According to DFT (PBEsol), niobium oxide (Nb2O5) (space group Pmmn) (-2% biaxial strain in the (010) plane) has a distance from oxygen to the furthest atom in its first coordination sphere of 2.229 Å and a strain perpendicular to the (010) plane of 1.767 %.
At the DFT (PBE) level, SnGeSi2O8 (space group C2) (-2% uniaxial strain along [100]) shows a distance from oxygen to the furthest atom in its first coordination sphere of 1.771 Å and an average transverse strain of 0.379 %.
According to DFT (PBEsol), Ag2PbP2O7 (space group P-1) has a distance from oxygen to the furthest atom in its first coordination sphere of 1.635 Å.
At the DFT (PBEsol) level, tungsten iridium oxide (WIr3O8) (space group C2/m) (+0.75% biaxial strain in the (100) plane) shows a distance from oxygen to the furthest atom in its first coordination sphere of 2.047 Å.
At the DFT (PBEsol) level, Na3Cu5O4 (space group Cm) (-0.8% biaxial strain in the (001) plane) shows a distance from oxygen to the furthest atom in its first coordination sphere of 1.859 Å.
According to DFT (PBE), cesium lead oxide (Cs2PbO3) (space group Cmc2_1) has a distance from oxygen to the furthest atom in its first coordination sphere of 2.226 Å.
At the DFT (PBEsol) level, Rb2TeO3 (space group C2/m) (-1% biaxial strain in the (010) plane) shows a distance from oxygen to the furthest atom in its first coordination sphere of 1.873 Å and a strain perpendicular to the (010) plane of 0.709 %.
According to DFT (PBEsol), Na2GeO3 (space group Cmc2_1) (+2.25% biaxial strain in the (001) plane) has a distance from oxygen to the furthest atom in its first coordination sphere of 1.836 Å and a strain perpendicular to the (001) plane of -1.758 %.
According to DFT (PBE), Y2TaAsO8 (space group Cm) (-3% biaxial strain in the (100) plane) has a distance from oxygen to the furthest atom in its first coordination sphere of 2.291 Å and a strain perpendicular to the (100) plane of 3.785 %.
At the DFT (PBEsol) level, lead titanium tin oxide (Pb2TiSnO6) (space group Pmm2) (+1.2% biaxial strain in the (001) plane) shows a distance from oxygen to the furthest atom in its first coordination sphere of 2.097 Å and a strain perpendicular to the (001) plane of -1.349 %.
At the r2SCAN+D3(BJ) level, H2SeO4 (space group P2_12_12_1) (-0.5% uniaxial strain along [010]) shows a distance from oxygen to the furthest atom in its first coordination sphere of 1.624 Å and an average transverse strain of 0.119 %.
At the DFT (LDA) level, indium gallium aluminum oxide (InGaAl2O6) (space group Cm) (-0.5% biaxial strain in the (001) plane) shows a distance from oxygen to the furthest atom in its first coordination sphere of 2.079 Å and a strain perpendicular to the (001) plane of 0.468 %.
At the DFT (PBEsol) level, NbOTe (space group Pmn21) (at 5 GPa) shows a distance from oxygen to the furthest atom in its first coordination sphere of 2.038 Å and a relative volume change of -3.921 %.
At the DFT (PBEsol) level, ruthenium tungsten niobium oxide (RuW2NbO8) (space group Cmmm) (+1.5% uniaxial strain along [001]) shows a distance from oxygen to the furthest atom in its first coordination sphere of 2.080 Å and an average transverse strain of -0.448 %.
At the DFT (r2SCAN) level, ordered Mg0.2Zn0.8O (space group Imm2) (+1.2% uniaxial strain along [010]) shows a distance from oxygen to the furthest atom in its first coordination sphere of 1.983 Å and an average transverse strain of -0.463 %.
At the DFT (PBE) level, HfZr2TiO8 (space group Cm) (+2.25% uniaxial strain along [100]) shows a distance from oxygen to the furthest atom in its first coordination sphere of 2.273 Å and an average transverse strain of -0.834 %.